non-crystalline In–Ga–Zn oxide with [In]:[Ga]:[Zn] = 1:3:6, Ga atom (neighbours O at 1.82, 1.84, 1.85 and 1.89 Å; nearest metal Zn at 2.85 Å; 2.38 Å from the defect) at interstitial H (charge +1; as a hydroxyl; nearest metals Ga at 2.4 Å, Zn at 2.4 Å, Ga at 2.6 Å, In at 2.9 Å and Ga at 3.1 Å) / r2SCAN ΔSCF (remark: not checked against measurements; a learned potential made the glass; without the cell's charged background, about 0.2 eV higher per unit of positive charge) / Ga 2p BE shift vs. mean Ga BE of the defect-free film 0.07 eV
low-density a-InGaZnO4 model with ρ = 5.24 g·cm⁻³, Ga atom (neighbours O at 1.84, 1.86 and 1.96 Å; H at 1.58 Å; nearest metal In at 2.80 Å; 1.58 Å from the defect) at an O vacancy holding two H (charge 0; as two H on metals; the missing O was bonded to 2 In and 1 Ga; nearest metals Ga at 1.8 Å, In at 2.3 Å, In at 2.4 Å, Ga at 3.2 Å and Ga at 3.4 Å) / r2SCAN ΔSCF (remark: not checked against measurements; a learned potential made the glass) / Ga 2p BE shift vs. mean Ga BE of the defect-free film -0.09 eV
non-crystalline Al2O3 on the (-201) plane of beta-phase Ga2O3, Ga atom (bonded to 3 O at 1.78 to 1.81 Å and 1 F at 1.95 Å; bonded to the added F; 0.5 Å into the β-Ga2O3 from the interface) at an O vacancy with added F (charge +1; 1.1 Å into the β-Ga2O3 from the interface) in a stack / PBEsol ΔSCF on HSE06 geometries (remark: atoms' shifts narrowly missed their lab check; one small model of the interface; the glass has partly ordered) / change in the same atom's Ga 2p binding energy on introducing the defect 0.96 eV / Ga 2p binding-energy shift excluding final-state screening, vs. the same atom with no defect 0.92 eV / final-state component of the Ga 2p CLS vs. the same atom in the defect-free cell 0.04 eV
a-InGaO (In:Ga = 1:2), Ga atom (neighbours O at 1.89, 1.91, 2.04, 2.05 and 2.09 Å; nearest metal Ga at 3.02 Å; 3.66 Å from the defect) at interstitial H (charge +1; as a hydroxyl; nearest metals Ga at 2.4 Å, In at 2.5 Å, Ga at 2.6 Å, In at 2.7 Å and Ga at 2.8 Å) / HSE06 ΔSCF on r2SCAN geometries (remark: not checked against measurements; a learned potential made the glass; without the cell's charged background, about 0.2 eV higher per unit of positive charge) / Ga 2p BE shift vs. mean Ga BE of the defect-free film 0.10 eV
non-crystalline In–Ga–Zn oxide with [In]:[Ga]:[Zn] = 3:1:2, Ga atom (neighbours O at 1.82, 1.87, 1.90, 2.01 and 2.12 Å; nearest metal Zn at 2.84 Å), defect-free, quenched sample 1 / HSE06 ΔSCF on r2SCAN geometries (remark: not checked against measurements; a learned potential made the glass) / Ga 2p BE shift vs. mean Ga BE of the defect-free film 0.04 eV
amorphous form of Ga2O3, Ga atom (neighbours O at 1.87, 1.88, 2.09 and 2.10 Å; H at 1.62 Å; nearest metal Ga at 3.03 Å; 1.62 Å from the defect) at an O vacancy holding two H (charge 0; as two H on metals; the missing O was bonded to 3 Ga; nearest metals Ga at 1.8 Å, Ga at 1.8 Å, Ga at 2.5 Å, Ga at 3.1 Å and Ga at 3.5 Å) / HSE06 ΔSCF on r2SCAN geometries (remark: not checked against measurements; a learned potential made the glass) / Ga 2p BE shift vs. mean Ga BE of the defect-free film 0.61 eV
non-crystalline In–Ga–Zn oxide with [In]:[Ga]:[Zn] = 1:1:4, Ga atom (with a share of the trapped electrons; neighbours O at 1.84, 1.86 and 1.90 Å; nearest metal Zn at 2.51 Å; 1.63 Å from the defect) at an O vacancy (charge 0; the missing O was bonded to 1 Ga and 2 Zn; nearest metals Zn at 1.5 Å, Ga at 1.6 Å, Zn at 1.8 Å, Zn at 3.4 Å and In at 3.6 Å) / r2SCAN ΔSCF (remark: not checked against measurements; a learned potential made the glass) / Ga 2p BE shift vs. mean Ga BE of the defect-free film -0.62 eV
non-crystalline In–Ga–Zn oxide with [In]:[Ga]:[Zn] = 2:3:1, Ga atom (with a share of the trapped electrons; neighbours O at 1.88, 1.89, 1.96 and 2.02 Å; nearest metal In at 2.63 Å; 1.99 Å from the defect) at an O vacancy (charge 0; the missing O was bonded to 1 In and 2 Ga; nearest metals In at 1.4 Å, Ga at 2.0 Å, Ga at 2.5 Å, Zn at 3.5 Å and Ga at 3.5 Å) / LAK ΔSCF on r2SCAN geometries (remark: not checked against measurements; a learned potential made the glass) / Ga 2p BE shift vs. mean Ga BE of the defect-free film -0.79 eV
GaN, As-As pair (As_N–As_N), charge 0, atom: Ga with 2 N at 1.91 Å and 2 As at 2.25 to 2.26 Å, 2.3 Å from the defect / HSE06 ΔSCF on r2SCAN geometries (remark: such values missed their lab check, which had only other elements) / Ga 2p BE shift vs. pristine crystal -0.33 eV
amorphous In-Ga-Zn oxide (In:Ga:Zn = 3:1:1), Ga atom (neighbours O at 1.85, 1.85 and 1.86 Å; H at 1.59 Å; nearest metal Ga at 3.22 Å; 1.59 Å from the defect) at an O vacancy holding one H (charge +1; as H on metal; the missing O was bonded to 2 In, 1 Ga and 1 Zn; nearest metals Ga at 1.9 Å, In at 2.4 Å, In at 2.5 Å, Zn at 2.6 Å and In at 3.4 Å) / r2SCAN ΔSCF (remark: not checked against measurements; a learned potential made the glass; without the cell's charged background, about 0.2 eV higher per unit of positive charge) / Ga 2p BE shift vs. mean Ga BE of the defect-free film 0.01 eV
non-crystalline In–Ga–Zn oxide with [In]:[Ga]:[Zn] = 2:1:1, Ga atom (neighbours O at 1.79, 1.85, 1.87 and 1.88 Å; nearest metal In at 2.99 Å), defect-free, quenched sample 7 / LAK ΔSCF on r2SCAN geometries (remark: not checked against measurements; a learned potential made the glass) / Ga 2p BE shift vs. mean Ga BE of the defect-free film -0.09 eV
GaP, Si-on-Ga substitution, charge +1, atom: Ga with 4 P at 2.35 to 2.40 Å, 3.9 Å from the defect / PBEsol ΔSCF on r2SCAN geometries (remark: such values missed their lab check, which had only other elements) / Ga 2p BE shift vs. pristine crystal 0.32 eV